We ran GGA-PBE on a neutral sodium monovacancy in layered rock-salt NaInO2 (+2.4% biaxial strain in the (0001) plane of the ordered structure, 28-atom supercell) and found that its net spin moment of the cell is 1 μB and its largest spin moment on one atom is 0.107 μB. When wurtzite ZnTe (11-20) (P63mc, no. 186) (6.5 Å thick film) is calculated with LDA, the electron affinity is 3.46 eV. Measurements on ZnTe (zincblende, F-43m) find an electron affinity of 3.53 eV (300 K). We ran PBE+D3 on tetragonal In5As4Sb (100) (I-4m2, no. 119) (6.6 Å thick film) and found that its computed smallest direct gap is 0.793 eV. When the (11-20) surface of InGa2As3 (P3m1) (6.3 Å film) is calculated with GGA-PBE, the mean distance to the nearest neighbour is 2.516 Å, the distance between the film's outermost nuclei is 4.910 Å and the shortest distance between two atoms is 2.469 Å. We ran HSE06@PBE on a (10-10)-oriented surface of hexagonal CdS (cadmium sulfide) (P63/mmc, no. 194) (6.6 Å thick film) and found that its electron affinity is 4.65 eV. When CdS (P63mc) is measured, the electron affinity is 4.5 eV. We ran SevenNet-0 (machine-learned potential) on InAlS3 (R-3) and found that its lowest optical phonon at the zone centre (negative if imaginary) is 44.21 cm⁻¹. We ran r²SCAN on tetragonal AgAlTe2 (silver aluminum telluride) (I-42d, no. 122) and found that its electron effective mass is 0.14 m_e. We ran LDA on the (100) surface of Li3PS2Se2 (P-421m) (15.4 Å film) and found that its computed smallest direct gap is 1.917 eV.